Computed values

ZnTe (zinc telluride) [F-43m, no. 216], bismuth substituting for tellurium | HSE06 | d_min(Bi–Zn), q = +1 2.68 Å | Bi displacement from the ideal lattice site, charge state +1 0.08 Å | d_min(Bi–Zn), q = 0 2.62 Å | Bi displacement from the ideal lattice site, charge state 0 0.07 Å